First-principles data

Mo1 Ta7 in #229, Mo(Ta)^{0} (next to 8 Ta), cell size N_atoms = 32
functional: r²SCAN
density of states within about 0.4 eV of the Fermi level: 1.114 states/eV per atom

MnCoPd2Ni6 in C2
functional: PBEsol
density of states within about 0.4 eV of the Fermi level: 1.300 states/eV per atom
spin polarisation near the Fermi level: -46.87 %
largest spin moment on one atom: 3.252 μB
energy of mixing from CoPdNi3 and MnPdNi3 in the Imm2 structure: -9.443 meV/atom

As2 Sc3 Te1 in #139, v(As)^{0}, cell size N_atoms = 30
functional: PBEsol
density of states within about 0.4 eV of the Fermi level: 0.425 states/eV per atom

Cu1 Y1 Zn1 in #157
functional: PBEsol
density of states within about 0.4 eV of the Fermi level: 0.697 states/eV per atom

Hf1 Mg1 Zn2 in #225, Cd(Mg), substituted fraction x = 1/8
functional: PBEsol
density of states within about 0.4 eV of the Fermi level: 0.334 states/eV per atom

ordered SrGa0.5Al3.5 in #115, Sn(Ga), substituted fraction x = 1/4
functional: r2SCAN+SOC
density of states within about 0.4 eV of the Fermi level: 0.240 states/eV per atom

Ba1 Ge4 Pd6 in #187
functional: PBEsol
density of states within about 0.4 eV of the Fermi level: 0.440 states/eV per atom

N1 V2 Zn1 in #194
functional: HSE06
density of states within about 0.4 eV of the Fermi level: 0.464 states/eV per atom

Ti3TaCo8 in P-4m2
functional: r²SCAN
remark: doubtful
density of states within about 0.4 eV of the Fermi level: 1.152 states/eV per atom
spin polarisation near the Fermi level: -23.93 %
largest spin moment on one atom: 1.315 μB

MgSc2InN in P4/mmm
functional: HSE06
density of states within about 0.4 eV of the Fermi level: 0.129 states/eV per atom

α-Sn in Fd-3m
functional: HISS
density of states within about 0.4 eV of the Fermi level: 0.029 states/eV per atom

Ti2Pt2SSe7 in P3m1
functional: r2SCAN+D3(BJ)
density of states within about 0.4 eV of the Fermi level: 0.306 states/eV per atom